{"compound": "ZnSiN2", "space_group": "P21/c, #14", "method": "GGA-PBE", "minimum distance from Zn to any other atom [Å]": 1.986}